{"formula": "the reaction AlH2* → AlH* + H* on Al/Ru-terminated RuAl(110)", "xc": "harmonic transition-state theory on RPBE//rev-vdW-DF2", "log10 of the forward rate constant in s⁻¹ (200 °C)": 12.8, "log10 of the forward rate constant in s⁻¹ (300 °C)": 12.9, "log10 of the forward rate constant in s⁻¹ (400 °C)": 13.0, "log10 of the backward rate constant in s⁻¹ (300 °C, per site at unit coverages)": 13.0}
{"formula": "In in place of one Mo atom in the top plane of the Mo(111) surface", "xc": "r2SCAN+rVV10 on rescaled rev-vdW-DF2 geometries", "remark": "the same calculation in rev-vdW-DF2 missed its lab check on pure metals", "substitution energy (In taken from gaseous InH3 minus 3/2 H2, Mo returned to solid Mo) [eV]": -3.46, "segregation energy (from the like site 5.2 Å deep, negative if this site is favored) [eV]": -2.77}
{"formula": "B₂Nb", "sg": "P6/mmm, no. 191", "case": "magnesium diffusion via vacancies, on the Nb sublattice, in a pair with one Nb vacancy", "xc": "optB86b-vdW on r2SCAN geometries", "remark": "not checked against measurements; activation energies built on it missed their lab check", "migration barrier (within the (001) plane) [eV]": 6.19, "upper bound on the migration barrier (in all three dimensions) [eV]": 8.53, "top of the highest hop in which the guest moves (above the lowest guest-vacancy pair) [eV]": 2.76}
{"formula": "interstitial H in amorphous In-Mg-O with an In/Mg atomic ratio of 5/1", "case": "+1 charge state, OH with O bonded to In×3 (2.22/2.23/2.33 Å), d(H···O) = 1.56 Å to the next O", "xc": "r2SCAN", "remark": "a learned potential made the glass; this method's wavenumbers just missed their lab check", "harmonic O-H stretch wavenumber [cm-1]": 2646, "O-H bond length [Å]": 1.019, "Bader charge of H [e]": 0.62}
{"formula": "bimolecular gas-phase exchange SiH(OCH₃)₃ + SiH₄ → SiH₂(OCH₃)₂ + SiH₃OCH₃", "xc": "ωB97M-V//ωB97X-D3(BJ)", "remark": "not checked against measurements", "reaction enthalpy at 298 K [kJ/mol]": 36.4, "Gibbs energy of reaction at 100 °C and 1 bar [kJ/mol]": 27.6, "Gibbs energy of reaction at 200 °C and 1 bar [kJ/mol]": 24.7, "Gibbs energy of reaction at 300 °C and 1 bar [kJ/mol]": 21.8, "Gibbs energy of reaction at 400 °C and 1 bar [kJ/mol]": 18.7}
{"formula": "amorphous oxide of In and Ga in the atomic ratio 1:2", "case": "Ga atom (bonded to 4 O; 3.63 Å from the defect) at an O vacancy (charge 0; the missing O was bonded to 1 In and 2 Ga; nearest metals In at 1.7 Å, Ga at 1.8 Å, Ga at 2.8 Å, Ga at 3.1 Å and In at 3.3 Å)", "xc": "LAK on r2SCAN geometries", "remark": "such values missed their lab check; a learned potential made the glass; includes a lasting rearrangement of the glass", "quadrupole coupling C_Q of ⁷¹Ga [MHz]": 18.3}
{"formula": "antipolar orthorhombic (Pbca) ZrO2 with Tb on 18.8% of the cation sites and compensating vacancies on 4.69% of the O sites", "case": "stress-free, one quasi-random Zr26Tb6O61 cell", "xc": "HSE06 on r2SCAN+rVV10 geometries", "remark": "not checked against measurements; the polar phase is strongly distorted; a more distorted form of the stress-free polar phase is lower; the antipolar phase is strongly distorted; a more distorted form of the stress-free antipolar phase is lower; 4f levels left out", "highest filled level relative to the polar Pca21 phase's (aligned at the anions) [eV]": -0.01, "lowest empty level relative to the polar Pca21 phase's (aligned at the anions) [eV]": -0.06}
{"formula": "amorphous oxide of In and Ga in the atomic ratio 1:5", "case": "O atom (neighbours Ga at 1.82 Å (which has 3 O), Ga at 1.88 Å (4 O), Ga at 2.00 Å (5 O); 1.69 Å from the defect) at an O vacancy holding one H (charge 0; as H on metal; the missing O was bonded to 3 Ga; nearest metals Ga at 1.9 Å, Ga at 1.9 Å, Ga at 2.5 Å, Ga at 3.3 Å and Ga at 3.5 Å)", "xc": "HSE06 on r2SCAN geometries", "remark": "not checked against measurements; a learned potential made the glass; this form is never the stable one in HSE06", "isotropic ¹⁷O hyperfine coupling [MHz]": -71.0, "principal ¹⁷O hyperfine value (smallest in size) [MHz]": -55.0, "principal ¹⁷O hyperfine value (middle in size) [MHz]": -56.0, "principal ¹⁷O hyperfine value (largest in size) [MHz]": -103}